First-principles data

crystal  space group  functional  remark  E$_{form}$ [eV atom⁻¹]
HfN$_{2}$Ru  P$\bar{6}$m2  PBE  -  -0.17
cubic Laves phase Ir$_{2}$La  -  SCAN  doubtful: it includes the strain energy of another functional's geometry  -0.79
NbS$_{3}$Se$_{3}$Sn$_{2}$  P3m1  PET-OMat-S (machine-learned potential)  doubtful: it includes the strain energy of another functional's geometry  -0.49
As$_{2}$CoMnO$_{7}$  C2  PBE+U  -  -1.74
NbSi$_{2}$Ti  Cmmm  WC  -  -0.48
Hg$_{6}$SSe$_{2}$Te$_{3}$  P3m1  PBEsol  -  -0.18
Ruddlesden-Popper Ba2ZrO4  I4/mmm  PBEsol  doubtful: it includes the strain energy of another functional's geometry  -3.18
AlInO$_{3}$  R32  PBE  -  -2.13
Hf3TiN4  Imm2  LDA  -  -2.11
C2GeSi  R3m  PET-OMat-S (machine-learned potential)  -  0.07
Bi$_{2}$FeO$_{6}$Ru  P4/mmm  r2SCAN  doubtful: it includes the strain energy of another functional's geometry  -1.08
Al$_{4}$AsP$_{2}$Sb  Cm  PBE  doubtful: it includes the strain energy of another functional's geometry  -0.44
Ga$_{3}$InSb$_{4}$  Pm  PBE  -  -0.13
AlCoRu  F$\bar{4}$3m  PBEsol  -  0.25
Co$_{2}$NiRu  P$\bar{6}$m2  RPBE  not the ground state; doubtful: it includes the strain energy of another functional's geometry  0.14
HfS  P6$_{3}$mc  revPBE  -  -0.93
monoclinic In2GaAlO6  Cm  LDA  doubtful: it includes the strain energy of another functional's geometry  -2.21
MoRh$_{9}$  P$\bar{6}$m2  PET-OMat-S (machine-learned potential)  -  -0.02
Al$_{3}$C$_{6}$Hf$_{4}$  P6$_{3}$/mmc  PBEsol  -  -0.70
RuCo2NiSi8  Pmmm  LDA  doubtful: it includes the strain energy of another functional's geometry  -0.51
BrF$_{6}$K  R$\bar{3}$  PBE  doubtful: it includes the strain energy of another functional's geometry  -1.56
WTi2VO8  Cmm2  WC  doubtful: it includes the strain energy of another functional's geometry  -2.65
Al4AsSb3  Amm2  SCAN  -  -0.28
BiNi$_{2}$PSr  I4mm  PBEsol  -  -0.55
I$_{3}$RbSr  Pnma  PET-OMAD-S+D3(BJ) (machine-learned potential)  doubtful: it relaxed to a cell whose proportions differ from the given one's by over 8%  -1.98
Hf$_{2}$O$_{8}$SiSn  I$\bar{4}$m2  PBEsol  -  -2.86
NTaZr  P4/nmm  PET-OMat-S (machine-learned potential)  -  -0.79
Ba$_{2}$O$_{8}$Pt$_{3}$Zr$_{2}$  I4/mmm  PBEsol  -  -1.51
HfI$_{8}$Ti  P2  PET-OMAD-S+D3(BJ) (machine-learned potential)  -  -1.18
HfO$_{4}$Sn  P$\bar{4}$m2  LAK  doubtful: it includes the strain energy of another functional's geometry  -2.86
Al5P4As  Imm2  PBE+D3(BJ)  -  -0.59
GeRu$_{2}$Si  Pmn2$_{1}$  PBEsol  -  -0.42